When the reaction Ta(NH3)F* → TaF* + NH3* on N-terminated ε-TaN(10-11) is calculated with harmonic transition-state theory on r²SCAN+rVV10//rev-vdW-DF2 (remark: the same calculation in rev-vdW-DF2 missed its lab check on barriers; the barrier may be too low, as DFT didn't follow the whole path; the saddle is mainly another motion than the bond's breaking), the base-10 logarithm of the forward reaction rate constant in s⁻¹ at 200 °C is 9.1, the base-10 logarithm of the forward reaction rate constant in s⁻¹ at 300 °C is 9.7, the base-10 logarithm of the forward reaction rate constant in s⁻¹ at 400 °C is 10.1 and the log10(k_rev/s⁻¹) at 300 °C, per site at unit coverages is 6.1.
We ran HSE on H_{N} in N2OSi2 (space group Cmc21) and found that its distance between H and its nearest neighbor Si in the +2 charge state is 1.66 angstrom, its Δr(H) from the lattice site, q = +2 is 0.35 angstrom, its distance between H and its nearest neighbor Si in the 0 charge state is 1.45 angstrom, its Δr(H) from the lattice site, q = 0 is 1.12 angstrom, its distance between H and its nearest neighbor Si in the -2 charge state is 1.80 angstrom and its Δr(H) from the lattice site, q = -2 is 1.33 angstrom.
When cyclo[CH2CH2CH2CHCH] adsorbed on Si-terminated CoSi2(111) is calculated with optB88-vdW//rev-vdW-DF2 (remark: the same calculation in rev-vdW-DF2 missed its lab check), the E_ad (negative = bound) is -0.75 eV and the ΔE_form (ref. CH4(g) and H2(g)) is 4.05 eV.
When Ge on Zr's site in monoclinic ZrO2 (space group P21/c) (charge -1, spin 1/2, about C1 symmetry, nucleus: O with 3 Zr at 2.08 to 2.19 Å, 2.57 Å from the atom with the most spin) is calculated with HSE (remark: this charge is never the stable one), the principal component of A(¹⁷O) with the smallest absolute value is -27.6 MHz, the ¹⁷O principal hyperfine coupling constant (middle by magnitude) is -27.7 MHz, the largest-magnitude principal value of the ¹⁷O hyperfine tensor is -42.2 MHz and the core contribution to the ¹⁷O Fermi contact term is 3.36 MHz.